DFT results

wurtzite ZnO, S incorporated on the O sublattice neighboring Cu incorporated on the Zn sublattice, charge +1, spin 1, about Cs symmetry, nucleus: Zn with 3 O at 1.94 to 1.95 Å and 1 S at 2.29 Å, 3.72 Å from the atom with the most spin, mean of 2 alike | DFT-HSE06 | ⁶⁷Zn quadrupolar coupling constant C_Q: 18.2 MHz | EFG asymmetry parameter η: 0.32 | local spin population from Voronoi analysis: 0.011 electrons | l = 0 projected spin population in the atom's PAW sphere: -0.002 electrons | d-orbital spin population in the atom's PAW sphere: 0.007 electrons